First-principles data

Er4Ni3Si in Pmm2, no. 25 by r2SCAN → intrinsic resistivity at 300 K 52.0 μΩ cm
Sc4TaN5 in Immm, no. 71 by r2SCAN → intrinsic resistivity at 300 K 46.2 μΩ cm
YCoSi2 in Cmcm, no. 63 by PBEsol → intrinsic resistivity at 300 K 24.0 μΩ cm
Sc2PdCu2 in I4/mmm by PBEsol → intrinsic resistivity at 300 K 14.4 μΩ cm
SrCdIn in C2/m by r2SCAN → intrinsic resistivity at 300 K 32.9 μΩ cm
C15 LaNi2 in Fd-3m, no. 227 by r2SCAN → intrinsic resistivity at 300 K 33.0 μΩ cm
V2SiC in P6_3/mmc, no. 194 by r2SCAN → intrinsic resistivity at 300 K 22.2 μΩ cm
TiNb2C3 in P-3m1, no. 164 by PBEsol → intrinsic resistivity at 300 K 17.5 μΩ cm